DFT results

DFT-PBEsol gives Ti2TaAl3 in Cmmm a density of states within about 0.4 eV of the Fermi level of 0.678 states/eV per atom.
r2SCAN+SOC gives Ir incorporated on the Rh sublattice in Nb6MnRh in No. 200 (site fraction 1/4) a density of states within about 0.4 eV of the Fermi level of 0.821 states/eV per atom.
SOGGA11 predicts that WV3SeTe7 in No. 8 (remark: doubtful) has a density of states within about 0.4 eV of the Fermi level of 0.495 states/eV per atom, a spin polarisation near the Fermi level of 1.68 % and a largest spin moment on one atom of 0.830 μB.
DFT-r2SCAN gives BaRu2O8 in P-1 a density of states within about 0.4 eV of the Fermi level of 0.452 states/eV per atom, a spin polarisation near the Fermi level of 87.33 % and a largest spin moment on one atom of 0.455 μB.
optB88-vdW+U predicts that CsCl-type ruthenium monoaluminide has a density of states within about 0.4 eV of the Fermi level of 0.754 states/eV per atom.
DFT-r2SCAN gives a neutral Ir-on-Fe antisite in TiMnFe2Ir2Al2 in No. 115 (32-site supercell) (remark: doubtful) a density of states within about 0.4 eV of the Fermi level of 0.492 states/eV per atom, a spin polarisation near the Fermi level of -16.82 %, a net spin moment of the cell of 26.53 μB and a largest spin moment on one atom of 3.606 μB.
DFT-r2SCAN gives a neutral Ge-on-Al antisite in Ca3AuAl3Ge2 in P31m (27-atom cell) a density of states within about 0.4 eV of the Fermi level of 0.213 states/eV per atom.
AM05 gives Ba3Pd7In2 in No. 12 a density of states within about 0.4 eV of the Fermi level of 0.434 states/eV per atom.